{"compound": "Al₂PdLa₂", "space_group": "C2/m, No. 12", "method": "r²SCAN", "unscreened Drude ħω_p [eV]": 2.61, "smallest principal value of unscreened ħω_p [eV]": 2.18, "lowest plasmon excitation energy [eV]": 12.23, "localised surface plasmon Q factor (−ε_1/ε_2) for 633 nm light": 0.13, "absorptance averaged over the solar spectrum in the opaque limit [%]": 39, "visible light transmission (VLT) through a 10 nm film [%]": 23}
{"compound": "In₂PdRh₃Y₂", "space_group": "P3m1, No. 156", "method": "r²SCAN", "unscreened Drude ħω_p [eV]": 3.81, "smallest principal value of unscreened ħω_p [eV]": 3.06, "lowest plasmon excitation energy [eV]": 12.02, "localised surface plasmon Q factor (−ε_1/ε_2) for 633 nm light": 0.27, "absorptance averaged over the solar spectrum in the opaque limit [%]": 39, "visible light transmission (VLT) through a 10 nm film [%]": 27}
{"compound": "PdRuLa₂N", "space_group": "P4/mmm, No. 123", "method": "r²SCAN", "unscreened Drude ħω_p [eV]": 4.41, "smallest principal value of unscreened ħω_p [eV]": 3.41, "lowest plasmon excitation energy [eV]": 11.66, "localised surface plasmon Q factor (−ε_1/ε_2) for 633 nm light": 0.24, "absorptance averaged over the solar spectrum in the opaque limit [%]": 45, "visible light transmission (VLT) through a 10 nm film [%]": 31}
{"compound": "Sn₄P₃", "space_group": "R3̄m, No. 166", "method": "r²SCAN", "unscreened Drude ħω_p [eV]": 4.72, "smallest principal value of unscreened ħω_p [eV]": 3.60, "lowest plasmon excitation energy [eV]": 15.94, "localised surface plasmon Q factor (−ε_1/ε_2) for 633 nm light": 0.23, "absorptance averaged over the solar spectrum in the opaque limit [%]": 33, "visible light transmission (VLT) through a 10 nm film [%]": 9}
{"compound": "Ca₈As₅Se", "space_group": "I4̄, No. 82", "method": "r²SCAN+rVV10", "unscreened Drude ħω_p [eV]": 1.66, "lowest plasmon excitation energy [eV]": 14.27, "absorptance averaged over the solar spectrum in the opaque limit [%]": 74, "visible light transmission (VLT) through a 10 nm film [%]": 76, "bandwidth of hyperbolic dispersion [eV]": 0.00, "mean ε2 over 800–2500 nm (interband only, no Drude term)": 4.7}
{"compound": "GaCoMg", "space_group": "Imma, No. 74", "method": "r²SCAN", "unscreened Drude ħω_p [eV]": 4.68, "smallest principal value of unscreened ħω_p [eV]": 4.23, "lowest plasmon excitation energy [eV]": 15.34, "localised surface plasmon Q factor (−ε_1/ε_2) for 633 nm light": 0.25, "absorptance averaged over the solar spectrum in the opaque limit [%]": 42, "visible light transmission (VLT) through a 10 nm film [%]": 25}
{"compound": "PbNiSc", "space_group": "P6̄2m, No. 189", "method": "r²SCAN", "unscreened Drude ħω_p [eV]": 2.99, "smallest principal value of unscreened ħω_p [eV]": 1.10, "lowest plasmon excitation energy [eV]": 14.05, "absorptance averaged over the solar spectrum in the opaque limit [%]": 43, "visible light transmission (VLT) through a 10 nm film [%]": 20, "bandwidth of hyperbolic dispersion [eV]": 0.28}
{"compound": "RuV₂Ta", "space_group": "F4̄3m, No. 216", "method": "r²SCAN", "unscreened Drude ħω_p [eV]": 4.95, "lowest plasmon excitation energy [eV]": 10.79, "localised surface plasmon Q factor (−ε_1/ε_2) for 633 nm light": 0.22, "absorptance averaged over the solar spectrum in the opaque limit [%]": 36, "visible light transmission (VLT) through a 10 nm film [%]": 15, "mean ε2 over 800–2500 nm (interband only, no Drude term)": 48}
{"compound": "Pt₄Rh₃Ru₂", "space_group": "C2/m, No. 12", "method": "r²SCAN", "unscreened Drude ħω_p [eV]": 5.41, "smallest principal value of unscreened ħω_p [eV]": 4.97, "localised surface plasmon Q factor (−ε_1/ε_2) for 633 nm light": 0.90, "absorptance averaged over the solar spectrum in the opaque limit [%]": 18, "visible light transmission (VLT) through a 10 nm film [%]": 10, "bandwidth of hyperbolic dispersion [eV]": 0.00}
{"compound": "Pd₈As₂S", "space_group": "C2/m, No. 12", "method": "r²SCAN", "unscreened Drude ħω_p [eV]": 3.58, "smallest principal value of unscreened ħω_p [eV]": 2.72, "lowest plasmon excitation energy [eV]": 16.04, "localised surface plasmon Q factor (−ε_1/ε_2) for 633 nm light": 0.01, "absorptance averaged over the solar spectrum in the opaque limit [%]": 43, "visible light transmission (VLT) through a 10 nm film [%]": 28}
{"compound": "Pd₂YbSi₂", "space_group": "I4/mmm, No. 139", "method": "r²SCAN", "unscreened Drude ħω_p [eV]": 4.45, "smallest principal value of unscreened ħω_p [eV]": 4.29, "localised surface plasmon Q factor (−ε_1/ε_2) for 633 nm light": 0.74, "absorptance averaged over the solar spectrum in the opaque limit [%]": 36, "visible light transmission (VLT) through a 10 nm film [%]": 42, "mean ε2 over 800–2500 nm (interband only, no Drude term)": 37}
{"compound": "PtPdLaCa", "space_group": "Amm2, No. 38", "method": "r²SCAN", "unscreened Drude ħω_p [eV]": 4.01, "smallest principal value of unscreened ħω_p [eV]": 3.53, "lowest plasmon excitation energy [eV]": 6.93, "absorptance averaged over the solar spectrum in the opaque limit [%]": 49, "visible light transmission (VLT) through a 10 nm film [%]": 32, "bandwidth of hyperbolic dispersion [eV]": 0.00}